Simulation summary

When the transition state of the gas-phase protolysis Mo(CH2CHCH2)4 + CH3OH → Mo(CH2CHCH2)3(CH3O) + CH3CHCH2 (singlet path) is calculated with ωB97X-D3(BJ), the H-C distance (forming bond) is 1.33 Å and the MBO of the forming H–C bond is 0.60.
We ran ωB97X-D3(BJ) on the gas-phase formation of Rh(CH₃CH₂O)(CO)₂ and CH₃CHCH₂ from Rh(CH₂CHCH₂)(CO)₂ and CH₃CH₂OH by protonolysis and found that its newly formed H–C bond distance in product 2 is 1.10 Å and its MBO of the newly formed H–C bond in product 2 is 0.96.
We ran ωB97X-D3(BJ) on the Sn(CH₃)₃I + HI → Sn(CH₃)₂I₂ + CH₄ TS (protolysis, gas phase) (via the spin-singlet route) and found that its H-C distance (forming bond) is 1.44 Å and its MBO of the forming H–C bond is 0.32.
We ran ωB97X-D3(BJ) on the transition state of the gas-phase protolysis Pt(CH3)CpF2 + HF → PtCpF3 + CH4 (via the spin-singlet route) and found that its H-C distance (forming bond) is 1.16 Å and its MBO of the forming H–C bond is 0.76.
When the product complex of the gas-phase protolysis Ni(CH2CHCH2)Cp + CH3C(O)OH → Ni(CH3C(O)O)Cp + CH3CHCH2 (singlet state) is calculated with ωB97X-D3(BJ), the r_H–C (bond formed during the reaction) is 1.10 Å and the Mayer bond order of the H–C bond formed in the reaction is 0.95.
We ran ωB97X-D3(BJ) on the reactant complex of the gas-phase protolysis Ir(EtCp)(CO)2 + HCl → IrCl(CO)2 + EtCpH (singlet; EtCpH: 1-ethylcyclopentadiene) and found that its r_H–C (bond formed during the reaction) is 2.97 Å and its Mayer bond order of the H–C bond formed in the reaction is 0.00.
When the reactant complex of the gas-phase protolysis In(CH3)(NH2)2 + NH3 → In(NH2)3 + CH4 (singlet) is calculated with ωB97X-D3(BJ), the r_H–C (bond formed during the reaction) is 3.71 Å and the Mayer bond order of the H–C bond formed in the reaction is 0.00.
When the transition state of the gas-phase protolysis Rh(C2H4)2Cp + CH3SH → Rh(C2H4)2(CH3S) + CpH (via the spin-singlet route) is calculated with ωB97X-D3(BJ), the H-C distance (forming bond) is 1.35 Å and the MBO of the forming H–C bond is 0.47.
We ran ωB97X-D3(BJ) on the product complex of the gas-phase protolysis Ni(CH2CHCH2)Cp + PH3 → Ni(CH2CHCH2)(PH2) + CpH (singlet state) and found that its r_H–C (bond formed during the reaction) is 1.10 Å and its Mayer bond order of the H–C bond formed in the reaction is 0.92.
We ran ωB97X-D3(BJ) on the reactant complex of the gas-phase protolysis MgCp2 + N2H4 → Mg(NH2NH)Cp + CpH (singlet state) and found that its r_H–C (bond formed during the reaction) is 2.59 Å and its Mayer bond order of the H–C bond formed in the reaction is 0.00.
When the transition state of the gas-phase protolysis Ir(EtCp)(CO)2 + CH3OH → Ir(CH3O)(CO)2 + EtCpH (singlet path; EtCpH: 1-ethylcyclopentadiene) is calculated with ωB97X-D3(BJ), the H-C distance (forming bond) is 1.28 Å and the MBO of the forming H–C bond is 0.59.
When the transition state of the gas-phase protolysis Ti(CH3)2Cp2 + CH3OH → Ti(CH3O)(CH3)Cp2 + CH4 (via the spin-singlet route) is calculated with ωB97X-D3(BJ), the H-C distance (forming bond) is 1.44 Å and the MBO of the forming H–C bond is 0.43.
We ran ωB97X-D3(BJ) on the transition state of the gas-phase protolysis MnCp2 + HCOOH → Mn(HCOO)Cp + CpH (sextet path) and found that its H-C distance (forming bond) is 1.37 Å and its MBO of the forming H–C bond is 0.47.
We ran ωB97X-D3(BJ) on the entrance-channel complex of the gas-phase Al(C₂H₅)₂Cl + HCl → Al(C₂H₅)Cl₂ + C₂H₆ protolysis (singlet state) and found that its r_H–C (bond formed during the reaction) is 3.90 Å and its Mayer bond order of the H–C bond formed in the reaction is 0.00.
We ran ωB97X-D3(BJ) on the Ta(CH₃O)₂(CH₃)Cl₂ + CH₃OH → Ta(CH₃O)₃Cl₂ + CH₄ TS (protolysis, gas phase) (via the spin-singlet route) and found that its H-C distance (forming bond) is 1.43 Å and its MBO of the forming H–C bond is 0.39.
When an intermediate of the gas-phase protolysis Co(EtCp)2 + HI → Co(EtCp)I + EtCpH (doublet, whose only reacting bonds are the old Co-C and the new H-C; EtCpH: 1-ethylcyclopentadiene) is calculated with ωB97X-D3(BJ), the r_H–C (bond formed during the reaction) is 1.13 Å and the Mayer bond order of the H–C bond formed in the reaction is 0.81.
We ran ωB97X-D3(BJ) on the entrance-channel complex of the gas-phase W(CH₃)₄(OH)₂ + H₂O → W(CH₃)₃(OH)₃ + CH₄ protolysis (singlet state) and found that its r_H–C (bond formed during the reaction) is 2.90 Å and its Mayer bond order of the H–C bond formed in the reaction is 0.00.
When RhCp(CO)2 + CH₃CH₂OH → Rh(CH₃CH₂O)(CO)₂ + CpH (gas phase) is calculated with ωB97X-D3(BJ), the newly formed H–C bond distance in product 2 is 1.11 Å and the MBO of the newly formed H–C bond in product 2 is 0.92.
When the product complex of the gas-phase silylation Ni(EtCp)2 + SiH4 → Ni(EtCp)(SiH3) + EtCpH (triplet; EtCpH: 1-ethylcyclopentadiene) is calculated with ωB97X-D3(BJ), the r_H–C (bond formed during the reaction) is 1.10 Å and the Mayer bond order of the H–C bond formed in the reaction is 0.91.